DFT results

1. SnGeO3 (R-3, #148): MACE-MPA-0 (machine-learned potential) (remark: doubtful: it includes the strain energy of another functional's geometry) ΔE_mix vs. R-3 Sn2O3 and R-3 Ge2O3 103.4 meV atom⁻¹